Computed values

tin dioxide in No. 70 by RS-DDH -> calculated electronic band gap 3.97 eV; vs measured: SnO2 (rutile, P42/mnm): band gap = 3.7 eV (0 K)
rubidium hydrosulfide in No. 63, -2% biaxial strain in the (001) plane by r2SCAN meta-GGA -> strain energy Es 1.506 meV/atom, mean biaxial stress (tension positive) -0.475 GPa
Ta4CN3 in No. 10 by r2SCAN+SOC -> volume per atom 10.7 Å³ per atom
Na2Ga2SSe3 in No. 5 by AM05 -> me* 0.24 m0
BaAg2GeSSe3 in No. 1, +2% uniaxial strain along [100] by PET-OMat-S (machine-learned potential) -> lowest zone-center optical phonon frequency (negative if imaginary) 34.04 cm^-1
CdBi2PbO6 in R3 by DFT (PBEsol) (remark: without LO-TO splitting) -> highest phonon wavenumber at q = 0 (without LO–TO splitting) 521 cm^-1
ScZnGaAl in No. 47 by HSE06 hybrid DFT -> lowest zone-center optical phonon frequency (negative if imaginary) 126.9 cm^-1
LuSi2NbO8 in No. 119 by DFT (PBEsol) -> bulk elastic modulus 214 GPa